[r²SCAN with HSE06 band edges] Ag₂BiSbSe₄ in Imma, missing Bi atom, in the growth regime where the defect forms most readily: defect formation energy with EF halfway between the VBM and CBM = -0.52 eV
[r²SCAN with HSE06 band edges] Zn₂VN₃ in Cmc2₁, missing N atom, 8b site (0.15, 0.18, 0.39), in equilibrium with the compound's decomposition products: defect formation energy with EF halfway between the VBM and CBM = 1.48 eV